Calculated properties

formula; system; method; remark; optical permittivity along a; optical permittivity along b; optical permittivity along c
rutile TiO2 supercell (8 formula units) with 2 Sn substituting for Ti; one quasi-random cell, stress-free, space group P1, the ideal rutile cell's axes a ≤ b; PBEsol on r²SCAN+rVV10 geometries; this method missed its lab check; 6.37; 6.35; 7.41